Computed values

In3Ga2AsSb4 (space group No. 160)
functional: PBEsol+D3(BJ)
density of states within about 0.2 eV of the Fermi level: 0.037 states/eV per atom

Ti2Al (space group No. 194)
functional: rev-vdW-DF2
remark: without LO-TO splitting
highest zone-center phonon frequency: 355 cm-1

ScZrCu2Ga2 (space group No. 187)
functional: PBEsol
lowest optical phonon at the zone centre (negative if imaginary): 90.35 cm⁻¹
resistivity from phonons at 300 K (in the basal plane): 74.70 μΩ cm
resistivity from phonons at 300 K (along c): 65.95 μΩ cm
electron-phonon coupling constant λ: 0.744
electrons' mean free path at 300 K: 3.028 nm

PbSn3Se2S2 (space group No. 65)
functional: r2SCAN
formation energy: -0.46 eV/atom

Cd8S7O (space group P3m1)
functional: PET-MAD-S 1.6 (machine-learned potential)
mean lattice thermal conductivity at 300 K: 4.469 W/(m K)
lattice thermal conductivity across the c axis at 300 K: 4.214 W/(m K)
lattice thermal conductivity along the c axis at 300 K: 4.979 W/(m K)
mean lattice thermal conductivity at 300 K with a single isotope of each element: 4.582 W/(m K)

Rb2NaAgTiSe4 (space group No. 21)
functional: BEEF-vdW
formation energy: -1.09 eV/atom

NaTlS2 (space group No. 166)
functional: PET-OMat-S (machine-learned potential)
volume: 23.0 Å³/atom

LiZn2GaSe4 (space group No. 121)
functional: v2-sregTM
hole mass (harmonic mean over directions): 0.415 m_e

Ba2CaB2Se4S2 (space group No. 2)
functional: PBEsol
volume: 25.3 Å³/atom

Na2HgSnS4 (space group No. 82)
functional: PBEsol
hole mass (harmonic mean over directions): 0.649 m_e
shear modulus (Hill average): 7.78 GPa
Young's modulus (Hill average): 21.45 GPa
elastic constant C11: 49.69 GPa
elastic constant C12: 28.60 GPa
elastic constant C13: 28.77 GPa

MgMnNi4Au2N2 (space group I4/mmm)
functional: HSE06
remark: not the ground state; doubtful
bulk modulus: 153 GPa

Zr2PbAsTe2 (space group No. 115)
functional: r2SCAN+D3(BJ)
remark: without LO-TO splitting
highest zone-center phonon frequency: 204 cm-1